Simulation summary

## Cd5Se3Te2 (space group Imm2)
r2SCAN results
density ρ: 5.598 g/cc
lattice constant a: 4.463 angstrom
cell length c: 6.286 angstrom
average distance from the Cd site to its 4 nearest neighbors: 2.731 angstrom